Calculated properties

Mn2FeCoN4 (I-4), Mg substituting for Mn (site 1 of 2), 1 in 8
functional: PBEsol+DMFT
largest lasting magnetic moment of any d shell in the paramagnetic regime: 1.130 μ_B
instantaneous d-shell moment (maximum over sites): 2.254 μ_B

Hf2WCr3 (No. 166), neutral Cr-on-Hf antisite (Cr_Hf), 24 atoms per supercell
functional: LDA
spin polarization near E_F: 9.54 %

In4Ga4Al4P11N (Fmm2)
functional: PET-OMat-S (machine-learned potential)
v_L (polycrystal): 5.844 km/s
v_t (polycrystal): 3.319 km/s
elastic-constant Debye temperature T_D: 395.2 K

Sc2BiSbTe6 (P1), As substituting for Te (site 4 of 6), 1 in 18
functional: LDA
remark: doubtful: the moment doesn't fit the electron count, so bands are partly filled on this k-mesh
total spin magnetic moment of the cell: 0.556 μ_B
maximum local spin moment: 0.111 μ_B

InAl3PSb3 (No. 25), neutral missing Sb atom (V_Sb) (site 3 of 3), 32-atom cell, μ_i = μ_i(pure element)
functional: PBEsol
energy of formation: 3.27 eV

Hf3ZrO2 (No. 12)
functional: r2SCAN
density: 11.84 g cm⁻³
mean nearest-neighbor separation: 2.263 Å
lattice parameter a: 10.19 Å
b-axis length: 6.344 Å
cell length c: 7.645 Å
cell angle beta (conventional cell): 131.6 degrees

VMoPt14 (No. 123)
functional: PBEsol
electronic DOS in a window of about ±0.4 eV centered on the Fermi energy: 1.012 states/eV per atom
spin polarization near E_F: 4.19 %
maximum local spin moment: 0.319 μ_B

FrPbBi(100) slab (No. 44), d_slab = 10.3 Å
functional: HSE06
E_vac − E_VBM: 3.44 eV